Simulation summary

r2SCAN+SOC gives a K atom occupying a Sr lattice site in PtSr3 [P312] (1/18 substitution) an average DOS within approximately ±0.4 eV of the Fermi level of 0.553 states/eV per atom.
r2SCAN meta-GGA predicts that a neutral vacancy on the vanadium sublattice in PtRhV2 [Cmmm] (32 atoms per supercell) has an average DOS within approximately ±0.4 eV of the Fermi level of 0.917 states/eV per atom.
DFT-LDA predicts that a Ba atom occupying a Rb lattice site in F6MgNaRb2 [I4/mmm] (1/6 substitution) has an average DOS within approximately ±0.4 eV of the Fermi level of 1.270 states/eV per atom.
r2SCAN meta-GGA predicts that a Pb atom occupying an In lattice site in AlInSb2 [Cm] (1/9 substitution) has an average DOS within approximately ±0.4 eV of the Fermi level of 0.378 states/eV per atom.